1. Si dangling bond backed by N_2O, with added S, in the interface region of Si4O5N2 on a Si(001) substrate, at a depth of 4.1 Å in amorphous Si4O5N2 from interface 1: HISS (remark: one site in one model; the site was built around H, so may be tight; a lower structure may be missing; the passivant also bonds to other atoms; its rebonding leaves an atom further out short of a bond; not checked against measurements) binding energy Eb referenced to an isolated S atom, positive for a bound state, with the defect charge unchanged at +1 2.47 eV, E_bind (isolated S atom reference, EF = E_VBM(Si), > 0 if bound) 2.47 eV